Calculated properties

## theta-Al₂Cu, biaxially strained by +1.2% in the (100) plane
EAM (force field) results
total energy per atom referenced to zero strain: 2.921 meV per atom
mean biaxial stress (tension positive): 2.571 GPa